First-principles data

When phosphorene on PbBi2Te4 is calculated with r2SCAN+rVV10 with HSE06 band edges, the conduction band offset E_c(phosphorene) − E_c(PbBi2Te4) is 1.250 eV.